Calculated properties

Co3Pt2Cu3 [P4mm] by EAM (force field) -> c44 83.67 GPa, Poisson's ratio from the Hill-averaged bulk and shear moduli 0.364, longitudinal wave speed cL in a polycrystal 4.281 km s⁻¹, polycrystalline transverse sound velocity 1.980 km s⁻¹, ΘD (elastic) 291.2 K
FeNi3B4 [Cm], +2.25% shear strain between [010] and [001] by PBE -> magnetic moment 0.08 μB/atom
AgBiO2 [C2/m], -1.2% uniaxial strain along [001] by PET-OMat-S (machine-learned potential) -> strain energy 0.543 meV/atom, uniaxial stress (+ tensile, − compressive) -0.729 GPa
bcc Fe by PBEsol -> DOS near EF (about ±0.2 eV) 0.938 states/eV per atom, mean carrier speed at the Fermi energy 4.126 10⁵ m/s, spin polarisation near the Fermi level 46.64 %, G_VRH 105.3 GPa, Hill Young's modulus EH 273.9 GPa, c11 329.8 GPa; vs measured: shear modulus = 82 GPa (α bcc), Young's modulus = 211 GPa (bcc), C11 = 231.4 GPa (bcc, single crystal, 298 K)
PtAsF [P3m1], pressure: 2 GPa by rev-vdW-DF2 -> calculated minimum direct energy gap 1.433 eV
Re3Se5Te, sheet by r2SCAN (remark: doubtful) -> E_vac − EF 4.02 eV
Ca2ZrTiO6 [Amm2] by r²SCAN+rVV10 (remark: doubtful) -> directional harmonic mean hole mass ⟨1/mh*⟩⁻¹ 1.701 m0
SnPbO2 [Cmc21], (001) in-plane biaxial strain of +3% by rev-vdW-DF2 -> V/N 18.8 Å³/atom